r2SCAN run on Al in bcc Mo (at the Σ13 (510)[001] STGB), substituting for Mo, 1.32 solute atoms per nm² finished: minimum Al-Mo distance = 2.56 Å, Bader charge of the Al solute = 1.22 e, change in grain boundary normal expansion with respect to the clean boundary = -0.03 Å